Si (elemental silicon), boron-zinc pair (B_Si–Zn_Si), in its lowest form at each charge by HSE (remark: the spin is unsure; it may have changed its form) -> formation energy relative to the unstrained crystal at -2% biaxial strain in the (001) plane, most stable orientation, defect charge 0 -295 meV